Simulation summary

With r2SCAN on HSE06 geometries, we obtain for scandium replacing silicon in 4H-SiC (space group P6_3mc) (4H polytype, charge 0, spin 1/2, on the quasi-cubic site of Si, about Cs symmetry, nucleus: C with 3 Si at 1.83 to 1.84 Å and 1 Sc at 2.11 Å, 3.57 Å from the atom with the most spin, mean of 2 alike) (remark: in a test radical the isotropic part was over 25% off the all-electron value) an A_iso(¹³C) of 4.53 MHz and a dipolar part of the ¹³C hyperfine interaction, (A∥ − A_iso)/2 of 4.75 MHz.
With hybrid DFT (HSE06), we obtain for cadmium at a substitutional site in C (space group Fd-3m) (charge 0, spin 1, about C3v symmetry, nucleus: C with 3 C at 1.49 Å and 1 Cd at 1.89 Å, 3.15 Å from the atom with the most spin) an A_iso(¹³C) of -4.30 MHz, a dipolar part of the ¹³C hyperfine interaction, (A∥ − A_iso)/2 of -0.72 MHz, a spin density integrated over the atom's Voronoi cell of 0.000 electrons, a s-projected spin magnetization within the atom's PAW sphere of -0.001 electrons and a Np↑ − Np↓ in the atom's PAW sphere of -0.003 electrons.